Computed values

r2SCAN+rVV10 gives tetragonal AlAgSiSe4 (I-4, #82) a mean Bader basin volume (Ag) of 22.4 Å³, a mean Bader basin volume (Al) of 6.4 Å³, a mean Bader basin volume (Si) of 8.7 Å³ and a mean Bader basin volume (Se) of 34.3 Å³.
DFT (r2SCAN) predicts that monoclinic Sc-Rh-Ga compound Sc2Rh2Ga3 (C2/m, #12) has a mean Bader basin volume (Sc) of 11.3 Å³, a mean Bader basin volume (Rh) of 22.1 Å³ and a mean Bader basin volume (Ga) of 16.7 Å³.
DFT (r2SCAN) gives orthorhombic ruthenium boride RuB (Immm, #71) a mean Bader basin volume (Ru) of 13.6 Å³ and a mean Bader basin volume (B) of 6.9 Å³.
DFT (r2SCAN) gives tetragonal Y-Sc-Al compound YSc2Al3 (P4/mmm, #123) a mean Bader basin volume (Y) of 17.5 Å³, a mean Bader basin volume (Sc) of 12.7 Å³ and a mean Bader basin volume (Al) of 26.7 Å³.
DFT (r2SCAN) gives orthorhombic lutetium ruthenium germanide Lu3Ru2Ge3 (Cmcm, #63) a mean Bader basin volume (Lu) of 15.3 Å³, a mean Bader basin volume (Ru) of 21.5 Å³ and a mean Bader basin volume (Ge) of 20.9 Å³.
r2SCAN+U predicts that monoclinic ytterbium chromium fluoride YbCrF5 (C2/c, #15) has a mean Bader basin volume (Yb) of 13.7 Å³, a mean Bader basin volume (Cr) of 8.5 Å³ and a mean Bader basin volume (F) of 15.8 Å³.
DFT (r2SCAN) predicts that rhombohedral palladium selenide Pd2Se3 (R-3c, #167) has a mean Bader basin volume (Pd) of 16.4 Å³ and a mean Bader basin volume (Se) of 23.1 Å³.
r2SCAN+rVV10 gives Cs4Ca3InCl12 (Im-3m) a mean Bader basin volume (Cs) of 39.5 Å³, a mean Bader basin volume (Ca) of 12.6 Å³, a mean Bader basin volume (In) of 18.1 Å³ and a mean Bader basin volume (Cl) of 34.1 Å³.